Computed values

According to PBEsol on HSE06 geometries, Cd on Ga's site next to F on N's site in wurtzite GaN (P63mc) (charge 0, spin 1/2, about C1 symmetry, nucleus: N with 4 Ga at 1.93 to 1.95 Å, 1.94 Å from the atom with the most spin, the higher in isotropic coupling's size of 2 such) (remark: this charge is never the stable one) has an isotropic ¹⁴N hyperfine coupling a of 30.7 MHz, an axial ¹⁴N hyperfine coupling b (A∥ = a + 2b) of 2.93 MHz, a quadrupole coupling eQVzz/h of ¹⁴N of -0.23 MHz and a net spin on the atom (in its Voronoi cell) of 0.069 electrons.